| formula | case | theory | remark | shortest nonbonded distance from adsorbate H to surface F [Å] | largest change in Si-N bond length on adsorption [Å] | largest change in Si-C bond length on adsorption [Å] | largest change in C-H bond length on adsorption [Å] |
|---|---|---|---|---|---|---|---|
| SiMe2(NMe2)2 adsorbed on fluorinated rutile SnO2(110), with 4.7 terminal F and 4.7 bridging F per nm² | associative (non-dissociative) adsorption at 0.78 nm⁻² | r2SCAN+rVV10 | the gap nearly closes, so it's sensitive to the cell and method | 2.43 | 0.030 | -0.023 | -0.010 |